First-principles data

Within DFT (r2SCAN), trigonal SrMg2N2 in P-3m1, no. 164 is found to have a lattice thermal conductivity κ_a at room temperature from r2SCAN BTE calculations of 12.08 W/(m·K), a component of the lattice thermal conductivity tensor along b at room temperature (DFT-r2SCAN, BTE) of 12.08 W/(m·K), a lattice thermal conductivity κ_L in the c direction at room temperature from the phonon BTE with the r2SCAN functional of 7.98 W/(m·K), a phonon mean free path at 50% cumulative lattice thermal conductivity at room temperature (BTE, r2SCAN) of 45.2 nm, an average LTC at room temperature excluding isotope scattering, from r2SCAN Boltzmann transport calculations of 10.89 W/(m·K) and a relative weight of four-phonon processes in the scattering of heat-conducting phonons at room temperature (r2SCAN Boltzmann transport) of 6.4 %.
Within DFT (r2SCAN), MgZnTeSe in R3m is found to have a lattice thermal conductivity κ_a at room temperature from r2SCAN BTE calculations of 15.22 W/(m·K), a component of the lattice thermal conductivity tensor along b at room temperature (DFT-r2SCAN, BTE) of 15.22 W/(m·K), a lattice thermal conductivity κ_L in the c direction at room temperature from the phonon BTE with the r2SCAN functional of 11.43 W/(m·K), a phonon mean free path at 50% cumulative lattice thermal conductivity at room temperature (BTE, r2SCAN) of 96.2 nm, an average LTC at room temperature excluding isotope scattering, from r2SCAN Boltzmann transport calculations of 14.70 W/(m·K) and a relative weight of four-phonon processes in the scattering of heat-conducting phonons at room temperature (r2SCAN Boltzmann transport) of 15.0 %.
Within r2SCAN+rVV10, CsNdZnTe3 in Cmcm is found to have a lattice thermal conductivity κ_a at room temperature from r2SCAN BTE calculations of 1.52 W/(m·K), a component of the lattice thermal conductivity tensor along b at room temperature (DFT-r2SCAN, BTE) of 0.40 W/(m·K), a lattice thermal conductivity κ_L in the c direction at room temperature from the phonon BTE with the r2SCAN functional of 0.88 W/(m·K), a phonon mean free path at 50% cumulative lattice thermal conductivity at room temperature (BTE, r2SCAN) of 12.5 nm, an average LTC at room temperature excluding isotope scattering, from r2SCAN Boltzmann transport calculations of 0.94 W/(m·K) and a relative weight of four-phonon processes in the scattering of heat-conducting phonons at room temperature (r2SCAN Boltzmann transport) of 11.7 %.
La2(CN2)3 in C2/m was studied in DFT (r2SCAN), where its lattice thermal conductivity κ_a at room temperature from r2SCAN BTE calculations equals 3.42 W/(m·K), its component of the lattice thermal conductivity tensor along b at room temperature (DFT-r2SCAN, BTE) equals 4.36 W/(m·K), its lattice thermal conductivity κ_L in the c direction at room temperature from the phonon BTE with the r2SCAN functional equals 7.58 W/(m·K), its phonon mean free path at 50% cumulative lattice thermal conductivity at room temperature (BTE, r2SCAN) equals 29.6 nm, its average LTC at room temperature excluding isotope scattering, from r2SCAN Boltzmann transport calculations equals 5.15 W/(m·K) and its relative weight of four-phonon processes in the scattering of heat-conducting phonons at room temperature (r2SCAN Boltzmann transport) equals 19.5 %.
Within DFT (r2SCAN), YAgTe2 in P-421m is found to have a lattice thermal conductivity κ_a at room temperature from r2SCAN BTE calculations of 0.99 W/(m·K), a component of the lattice thermal conductivity tensor along b at room temperature (DFT-r2SCAN, BTE) of 0.99 W/(m·K), a lattice thermal conductivity κ_L in the c direction at room temperature from the phonon BTE with the r2SCAN functional of 1.01 W/(m·K), a phonon mean free path at 50% cumulative lattice thermal conductivity at room temperature (BTE, r2SCAN) of 20.1 nm, an average LTC at room temperature excluding isotope scattering, from r2SCAN Boltzmann transport calculations of 1.00 W/(m·K) and a relative weight of four-phonon processes in the scattering of heat-conducting phonons at room temperature (r2SCAN Boltzmann transport) of 13.2 %.
Within DFT (r2SCAN), rhombohedral Ba3Co2O9 in R-3c, no. 167 (remark: without scattering by spins) is found to have a lattice thermal conductivity κ_a at room temperature from r2SCAN BTE calculations of 2.94 W/(m·K), a component of the lattice thermal conductivity tensor along b at room temperature (DFT-r2SCAN, BTE) of 2.94 W/(m·K), a lattice thermal conductivity κ_L in the c direction at room temperature from the phonon BTE with the r2SCAN functional of 2.12 W/(m·K), an average LTC at room temperature excluding isotope scattering, from r2SCAN Boltzmann transport calculations of 2.67 W/(m·K) and a κ_L along the highest-κ direction at room temperature (r2SCAN, BTE) of 2.94 W/(m·K).
orthorhombic ScGaO3 in Pnma, no. 62 was studied in DFT (r2SCAN), where its lattice thermal conductivity κ_a at room temperature from r2SCAN BTE calculations equals 4.98 W/(m·K), its component of the lattice thermal conductivity tensor along b at room temperature (DFT-r2SCAN, BTE) equals 5.41 W/(m·K), its lattice thermal conductivity κ_L in the c direction at room temperature from the phonon BTE with the r2SCAN functional equals 4.82 W/(m·K), its phonon mean free path at 50% cumulative lattice thermal conductivity at room temperature (BTE, r2SCAN) equals 18.3 nm, its average LTC at room temperature excluding isotope scattering, from r2SCAN Boltzmann transport calculations equals 5.09 W/(m·K) and its relative weight of four-phonon processes in the scattering of heat-conducting phonons at room temperature (r2SCAN Boltzmann transport) equals 10.6 %.
SrZnPF in P4/nmm was studied in DFT (r2SCAN), where its lattice thermal conductivity κ_a at room temperature from r2SCAN BTE calculations equals 6.76 W/(m·K), its component of the lattice thermal conductivity tensor along b at room temperature (DFT-r2SCAN, BTE) equals 6.76 W/(m·K), its lattice thermal conductivity κ_L in the c direction at room temperature from the phonon BTE with the r2SCAN functional equals 4.47 W/(m·K), its phonon mean free path at 50% cumulative lattice thermal conductivity at room temperature (BTE, r2SCAN) equals 31.4 nm, its average LTC at room temperature excluding isotope scattering, from r2SCAN Boltzmann transport calculations equals 6.08 W/(m·K) and its relative weight of four-phonon processes in the scattering of heat-conducting phonons at room temperature (r2SCAN Boltzmann transport) equals 7.0 %.
monoclinic CuHgInTe3 in Cm, no. 8 was studied in DFT (r2SCAN) (remark: without scattering by electrons), where its lattice thermal conductivity κ_a at room temperature from r2SCAN BTE calculations equals 1.59 W/(m·K), its component of the lattice thermal conductivity tensor along b at room temperature (DFT-r2SCAN, BTE) equals 1.94 W/(m·K), its lattice thermal conductivity κ_L in the c direction at room temperature from the phonon BTE with the r2SCAN functional equals 1.55 W/(m·K), its average LTC at room temperature excluding isotope scattering, from r2SCAN Boltzmann transport calculations equals 1.66 W/(m·K) and its κ_L along the highest-κ direction at room temperature (r2SCAN, BTE) equals 1.94 W/(m·K).
Within DFT (r2SCAN), orthorhombic Sr2GeSe4 in Ama2, no. 40 is found to have a lattice thermal conductivity κ_a at room temperature from r2SCAN BTE calculations of 0.47 W/(m·K), a component of the lattice thermal conductivity tensor along b at room temperature (DFT-r2SCAN, BTE) of 0.45 W/(m·K), a lattice thermal conductivity κ_L in the c direction at room temperature from the phonon BTE with the r2SCAN functional of 0.51 W/(m·K), a phonon mean free path at 50% cumulative lattice thermal conductivity at room temperature (BTE, r2SCAN) of 3.1 nm, an average LTC at room temperature excluding isotope scattering, from r2SCAN Boltzmann transport calculations of 0.49 W/(m·K) and a relative weight of four-phonon processes in the scattering of heat-conducting phonons at room temperature (r2SCAN Boltzmann transport) of 19.8 %.
Within DFT (r2SCAN), orthorhombic Li2CdGeS4 in Pmn21, no. 31 is found to have a lattice thermal conductivity κ_a at room temperature from r2SCAN BTE calculations of 6.31 W/(m·K), a component of the lattice thermal conductivity tensor along b at room temperature (DFT-r2SCAN, BTE) of 3.55 W/(m·K), a lattice thermal conductivity κ_L in the c direction at room temperature from the phonon BTE with the r2SCAN functional of 5.08 W/(m·K), a phonon mean free path at 50% cumulative lattice thermal conductivity at room temperature (BTE, r2SCAN) of 123.5 nm, an average LTC at room temperature excluding isotope scattering, from r2SCAN Boltzmann transport calculations of 5.10 W/(m·K) and a relative weight of four-phonon processes in the scattering of heat-conducting phonons at room temperature (r2SCAN Boltzmann transport) of 9.7 %.
Within DFT (r2SCAN), tetragonal CuGa5Se8 in P-42m, no. 111 is found to have a lattice thermal conductivity κ_a at room temperature from r2SCAN BTE calculations of 7.32 W/(m·K), a component of the lattice thermal conductivity tensor along b at room temperature (DFT-r2SCAN, BTE) of 7.32 W/(m·K), a lattice thermal conductivity κ_L in the c direction at room temperature from the phonon BTE with the r2SCAN functional of 4.75 W/(m·K), a phonon mean free path at 50% cumulative lattice thermal conductivity at room temperature (BTE, r2SCAN) of 97.2 nm, an average LTC at room temperature excluding isotope scattering, from r2SCAN Boltzmann transport calculations of 6.60 W/(m·K) and a relative weight of four-phonon processes in the scattering of heat-conducting phonons at room temperature (r2SCAN Boltzmann transport) of 10.2 %.
orthorhombic KY(TeO3)2 in Pnma, no. 62 was studied in DFT (r2SCAN), where its lattice thermal conductivity κ_a at room temperature from r2SCAN BTE calculations equals 0.70 W/(m·K), its component of the lattice thermal conductivity tensor along b at room temperature (DFT-r2SCAN, BTE) equals 1.34 W/(m·K), its lattice thermal conductivity κ_L in the c direction at room temperature from the phonon BTE with the r2SCAN functional equals 0.61 W/(m·K), its phonon mean free path at 50% cumulative lattice thermal conductivity at room temperature (BTE, r2SCAN) equals 4.6 nm, its average LTC at room temperature excluding isotope scattering, from r2SCAN Boltzmann transport calculations equals 0.90 W/(m·K) and its relative weight of four-phonon processes in the scattering of heat-conducting phonons at room temperature (r2SCAN Boltzmann transport) equals 26.9 %.
Within r2SCAN+rVV10, monoclinic ordered MgGeAs0.5P1.5 in C2, no. 5 is found to have a lattice thermal conductivity κ_a at room temperature from r2SCAN BTE calculations of 17.62 W/(m·K), a component of the lattice thermal conductivity tensor along b at room temperature (DFT-r2SCAN, BTE) of 15.33 W/(m·K), a lattice thermal conductivity κ_L in the c direction at room temperature from the phonon BTE with the r2SCAN functional of 16.88 W/(m·K), a phonon mean free path at 50% cumulative lattice thermal conductivity at room temperature (BTE, r2SCAN) of 167.9 nm, an average LTC at room temperature excluding isotope scattering, from r2SCAN Boltzmann transport calculations of 17.25 W/(m·K) and a relative weight of four-phonon processes in the scattering of heat-conducting phonons at room temperature (r2SCAN Boltzmann transport) of 6.8 %.
tetragonal MgGaAlSe4 in I-4, no. 82 was studied in r2SCAN+rVV10, where its lattice thermal conductivity κ_a at room temperature from r2SCAN BTE calculations equals 6.75 W/(m·K), its component of the lattice thermal conductivity tensor along b at room temperature (DFT-r2SCAN, BTE) equals 6.75 W/(m·K), its lattice thermal conductivity κ_L in the c direction at room temperature from the phonon BTE with the r2SCAN functional equals 9.36 W/(m·K), its phonon mean free path at 50% cumulative lattice thermal conductivity at room temperature (BTE, r2SCAN) equals 88.6 nm, its average LTC at room temperature excluding isotope scattering, from r2SCAN Boltzmann transport calculations equals 7.86 W/(m·K) and its relative weight of four-phonon processes in the scattering of heat-conducting phonons at room temperature (r2SCAN Boltzmann transport) equals 7.0 %.
Mg4TeSe3 in R3m was studied in r2SCAN+rVV10, where its lattice thermal conductivity κ_a at room temperature from r2SCAN BTE calculations equals 13.27 W/(m·K), its component of the lattice thermal conductivity tensor along b at room temperature (DFT-r2SCAN, BTE) equals 13.27 W/(m·K), its lattice thermal conductivity κ_L in the c direction at room temperature from the phonon BTE with the r2SCAN functional equals 8.16 W/(m·K), its phonon mean free path at 50% cumulative lattice thermal conductivity at room temperature (BTE, r2SCAN) equals 63.7 nm, its average LTC at room temperature excluding isotope scattering, from r2SCAN Boltzmann transport calculations equals 12.38 W/(m·K) and its relative weight of four-phonon processes in the scattering of heat-conducting phonons at room temperature (r2SCAN Boltzmann transport) equals 17.1 %.
monoclinic Y2WO6 was studied in DFT (r2SCAN), where its lattice thermal conductivity κ_a at room temperature from r2SCAN BTE calculations equals 4.38 W/(m·K), its component of the lattice thermal conductivity tensor along b at room temperature (DFT-r2SCAN, BTE) equals 5.72 W/(m·K), its lattice thermal conductivity κ_L in the c direction at room temperature from the phonon BTE with the r2SCAN functional equals 4.19 W/(m·K), its phonon mean free path at 50% cumulative lattice thermal conductivity at room temperature (BTE, r2SCAN) equals 41.2 nm, its average LTC at room temperature excluding isotope scattering, from r2SCAN Boltzmann transport calculations equals 4.75 W/(m·K) and its relative weight of four-phonon processes in the scattering of heat-conducting phonons at room temperature (r2SCAN Boltzmann transport) equals 3.1 %.
Within DFT (r2SCAN), tetragonal Sr3P2 in I-42d, no. 122 is found to have a lattice thermal conductivity κ_a at room temperature from r2SCAN BTE calculations of 1.17 W/(m·K), a component of the lattice thermal conductivity tensor along b at room temperature (DFT-r2SCAN, BTE) of 1.17 W/(m·K), a lattice thermal conductivity κ_L in the c direction at room temperature from the phonon BTE with the r2SCAN functional of 1.21 W/(m·K), a phonon mean free path at 50% cumulative lattice thermal conductivity at room temperature (BTE, r2SCAN) of 31.5 nm, an average LTC at room temperature excluding isotope scattering, from r2SCAN Boltzmann transport calculations of 1.18 W/(m·K) and a relative weight of four-phonon processes in the scattering of heat-conducting phonons at room temperature (r2SCAN Boltzmann transport) of 7.2 %.
orthorhombic ordered Cs1.5Na0.5S in Ibam, no. 72 was studied in r2SCAN+rVV10, where its lattice thermal conductivity κ_a at room temperature from r2SCAN BTE calculations equals 0.51 W/(m·K), its component of the lattice thermal conductivity tensor along b at room temperature (DFT-r2SCAN, BTE) equals 0.57 W/(m·K), its lattice thermal conductivity κ_L in the c direction at room temperature from the phonon BTE with the r2SCAN functional equals 0.94 W/(m·K), its phonon mean free path at 50% cumulative lattice thermal conductivity at room temperature (BTE, r2SCAN) equals 8.2 nm, its average LTC at room temperature excluding isotope scattering, from r2SCAN Boltzmann transport calculations equals 0.67 W/(m·K) and its relative weight of four-phonon processes in the scattering of heat-conducting phonons at room temperature (r2SCAN Boltzmann transport) equals 15.4 %.
LaAgOSe in P4/nmm was studied in DFT (r2SCAN), where its lattice thermal conductivity κ_a at room temperature from r2SCAN BTE calculations equals 2.32 W/(m·K), its component of the lattice thermal conductivity tensor along b at room temperature (DFT-r2SCAN, BTE) equals 2.32 W/(m·K), its lattice thermal conductivity κ_L in the c direction at room temperature from the phonon BTE with the r2SCAN functional equals 0.54 W/(m·K), its phonon mean free path at 50% cumulative lattice thermal conductivity at room temperature (BTE, r2SCAN) equals 3.1 nm, its average LTC at room temperature excluding isotope scattering, from r2SCAN Boltzmann transport calculations equals 1.73 W/(m·K) and its relative weight of four-phonon processes in the scattering of heat-conducting phonons at room temperature (r2SCAN Boltzmann transport) equals 15.7 %.
orthorhombic Sr(N3)2 in Fddd, no. 70 was studied in DFT (r2SCAN), where its lattice thermal conductivity κ_a at room temperature from r2SCAN BTE calculations equals 1.60 W/(m·K), its component of the lattice thermal conductivity tensor along b at room temperature (DFT-r2SCAN, BTE) equals 1.88 W/(m·K), its lattice thermal conductivity κ_L in the c direction at room temperature from the phonon BTE with the r2SCAN functional equals 1.24 W/(m·K), its phonon mean free path at 50% cumulative lattice thermal conductivity at room temperature (BTE, r2SCAN) equals 10.1 nm, its average LTC at room temperature excluding isotope scattering, from r2SCAN Boltzmann transport calculations equals 1.58 W/(m·K) and its relative weight of four-phonon processes in the scattering of heat-conducting phonons at room temperature (r2SCAN Boltzmann transport) equals 46.5 %.
trigonal YGaTeO6 in P-31c, no. 163 was studied in DFT (r2SCAN), where its lattice thermal conductivity κ_a at room temperature from r2SCAN BTE calculations equals 11.61 W/(m·K), its component of the lattice thermal conductivity tensor along b at room temperature (DFT-r2SCAN, BTE) equals 11.61 W/(m·K), its lattice thermal conductivity κ_L in the c direction at room temperature from the phonon BTE with the r2SCAN functional equals 9.14 W/(m·K), its phonon mean free path at 50% cumulative lattice thermal conductivity at room temperature (BTE, r2SCAN) equals 54.4 nm, its average LTC at room temperature excluding isotope scattering, from r2SCAN Boltzmann transport calculations equals 10.87 W/(m·K) and its relative weight of four-phonon processes in the scattering of heat-conducting phonons at room temperature (r2SCAN Boltzmann transport) equals 2.7 %.
YAP (YAlO3) was studied in DFT (r2SCAN), where its lattice thermal conductivity κ_a at room temperature from r2SCAN BTE calculations equals 9.74 W/(m·K), its component of the lattice thermal conductivity tensor along b at room temperature (DFT-r2SCAN, BTE) equals 12.29 W/(m·K), its lattice thermal conductivity κ_L in the c direction at room temperature from the phonon BTE with the r2SCAN functional equals 11.84 W/(m·K), its phonon mean free path at 50% cumulative lattice thermal conductivity at room temperature (BTE, r2SCAN) equals 79.8 nm, its average LTC at room temperature excluding isotope scattering, from r2SCAN Boltzmann transport calculations equals 11.32 W/(m·K) and its relative weight of four-phonon processes in the scattering of heat-conducting phonons at room temperature (r2SCAN Boltzmann transport) equals 3.0 %. Experimentally, it has a thermal conductivity of 11 W/(m K) (orthorhombic, single crystal, 300 K, undoped).
Within DFT (r2SCAN), BaLa2PdO5 in P4/mbm is found to have a lattice thermal conductivity κ_a at room temperature from r2SCAN BTE calculations of 2.59 W/(m·K), a component of the lattice thermal conductivity tensor along b at room temperature (DFT-r2SCAN, BTE) of 2.59 W/(m·K), a lattice thermal conductivity κ_L in the c direction at room temperature from the phonon BTE with the r2SCAN functional of 2.59 W/(m·K), a phonon mean free path at 50% cumulative lattice thermal conductivity at room temperature (BTE, r2SCAN) of 5.7 nm, an average LTC at room temperature excluding isotope scattering, from r2SCAN Boltzmann transport calculations of 2.60 W/(m·K) and a relative weight of four-phonon processes in the scattering of heat-conducting phonons at room temperature (r2SCAN Boltzmann transport) of 11.9 %.
Within r2SCAN+rVV10, TlPm3Te2 in C2/c (remark: without scattering by electrons; metallic, and in good metals electrons carry most of the heat; the lattice part leaves out scattering by electrons, so may be too high) is found to have a lattice thermal conductivity κ_a at room temperature from r2SCAN BTE calculations of 13.42 W/(m·K), a component of the lattice thermal conductivity tensor along b at room temperature (DFT-r2SCAN, BTE) of 10.57 W/(m·K), a lattice thermal conductivity κ_L in the c direction at room temperature from the phonon BTE with the r2SCAN functional of 13.41 W/(m·K), an average LTC at room temperature excluding isotope scattering, from r2SCAN Boltzmann transport calculations of 12.35 W/(m·K) and a κ_L along the highest-κ direction at room temperature (r2SCAN, BTE) of 14.18 W/(m·K).
Within r2SCAN+rVV10, cubic ZnSc2Se4 in Fd-3m, no. 227 is found to have a lattice thermal conductivity κ_a at room temperature from r2SCAN BTE calculations of 6.84 W/(m·K), a component of the lattice thermal conductivity tensor along b at room temperature (DFT-r2SCAN, BTE) of 6.84 W/(m·K), a lattice thermal conductivity κ_L in the c direction at room temperature from the phonon BTE with the r2SCAN functional of 6.84 W/(m·K), a phonon mean free path at 50% cumulative lattice thermal conductivity at room temperature (BTE, r2SCAN) of 99.7 nm, an average LTC at room temperature excluding isotope scattering, from r2SCAN Boltzmann transport calculations of 6.97 W/(m·K) and a relative weight of four-phonon processes in the scattering of heat-conducting phonons at room temperature (r2SCAN Boltzmann transport) of 7.5 %.
Within DFT (r2SCAN), CuMg2InS4 in I-42m is found to have a lattice thermal conductivity κ_a at room temperature from r2SCAN BTE calculations of 8.99 W/(m·K), a component of the lattice thermal conductivity tensor along b at room temperature (DFT-r2SCAN, BTE) of 8.99 W/(m·K), a lattice thermal conductivity κ_L in the c direction at room temperature from the phonon BTE with the r2SCAN functional of 6.73 W/(m·K), a phonon mean free path at 50% cumulative lattice thermal conductivity at room temperature (BTE, r2SCAN) of 123.4 nm, an average LTC at room temperature excluding isotope scattering, from r2SCAN Boltzmann transport calculations of 8.30 W/(m·K) and a relative weight of four-phonon processes in the scattering of heat-conducting phonons at room temperature (r2SCAN Boltzmann transport) of 15.7 %.
Within r2SCAN+rVV10, K2NaAlAs2 in Ibam is found to have a lattice thermal conductivity κ_a at room temperature from r2SCAN BTE calculations of 2.30 W/(m·K), a component of the lattice thermal conductivity tensor along b at room temperature (DFT-r2SCAN, BTE) of 1.42 W/(m·K), a lattice thermal conductivity κ_L in the c direction at room temperature from the phonon BTE with the r2SCAN functional of 3.45 W/(m·K), a phonon mean free path at 50% cumulative lattice thermal conductivity at room temperature (BTE, r2SCAN) of 18.4 nm, an average LTC at room temperature excluding isotope scattering, from r2SCAN Boltzmann transport calculations of 2.40 W/(m·K) and a relative weight of four-phonon processes in the scattering of heat-conducting phonons at room temperature (r2SCAN Boltzmann transport) of 10.0 %.
rhombohedral SmBiTe3 in R3m, no. 160 was studied in r2SCAN+D4, where its lattice thermal conductivity κ_a at room temperature from r2SCAN BTE calculations equals 2.49 W/(m·K), its component of the lattice thermal conductivity tensor along b at room temperature (DFT-r2SCAN, BTE) equals 2.49 W/(m·K), its lattice thermal conductivity κ_L in the c direction at room temperature from the phonon BTE with the r2SCAN functional equals 0.68 W/(m·K), its relative weight of four-phonon processes in the scattering of heat-conducting phonons at room temperature (r2SCAN Boltzmann transport) equals 7.2 %, its phonon mean free path at 50% cumulative lattice thermal conductivity at room temperature (BTE, r2SCAN) equals 37.8 nm and its average LTC at room temperature excluding isotope scattering, from r2SCAN Boltzmann transport calculations equals 1.90 W/(m·K).
Within DFT (r2SCAN), orthorhombic La2TiO5 is found to have a lattice thermal conductivity κ_a at room temperature from r2SCAN BTE calculations of 2.06 W/(m·K), a component of the lattice thermal conductivity tensor along b at room temperature (DFT-r2SCAN, BTE) of 4.37 W/(m·K), a lattice thermal conductivity κ_L in the c direction at room temperature from the phonon BTE with the r2SCAN functional of 1.96 W/(m·K), a phonon mean free path at 50% cumulative lattice thermal conductivity at room temperature (BTE, r2SCAN) of 15.1 nm, an average LTC at room temperature excluding isotope scattering, from r2SCAN Boltzmann transport calculations of 2.80 W/(m·K) and a relative weight of four-phonon processes in the scattering of heat-conducting phonons at room temperature (r2SCAN Boltzmann transport) of 13.6 %.
Within DFT (r2SCAN), monoclinic ordered Ba0.2Sr0.8O in C2/m, no. 12 is found to have a lattice thermal conductivity κ_a at room temperature from r2SCAN BTE calculations of 4.10 W/(m·K), a component of the lattice thermal conductivity tensor along b at room temperature (DFT-r2SCAN, BTE) of 5.01 W/(m·K), a lattice thermal conductivity κ_L in the c direction at room temperature from the phonon BTE with the r2SCAN functional of 3.84 W/(m·K), a phonon mean free path at 50% cumulative lattice thermal conductivity at room temperature (BTE, r2SCAN) of 39.6 nm, an average LTC at room temperature excluding isotope scattering, from r2SCAN Boltzmann transport calculations of 4.17 W/(m·K) and a relative weight of four-phonon processes in the scattering of heat-conducting phonons at room temperature (r2SCAN Boltzmann transport) of 8.1 %.
Within DFT (r2SCAN), monoclinic Sr3In2P4 in C2/c, no. 15 is found to have a lattice thermal conductivity κ_a at room temperature from r2SCAN BTE calculations of 1.27 W/(m·K), a component of the lattice thermal conductivity tensor along b at room temperature (DFT-r2SCAN, BTE) of 1.14 W/(m·K), a lattice thermal conductivity κ_L in the c direction at room temperature from the phonon BTE with the r2SCAN functional of 1.15 W/(m·K), a phonon mean free path at 50% cumulative lattice thermal conductivity at room temperature (BTE, r2SCAN) of 22.4 nm, an average LTC at room temperature excluding isotope scattering, from r2SCAN Boltzmann transport calculations of 1.19 W/(m·K) and a relative weight of four-phonon processes in the scattering of heat-conducting phonons at room temperature (r2SCAN Boltzmann transport) of 20.7 %.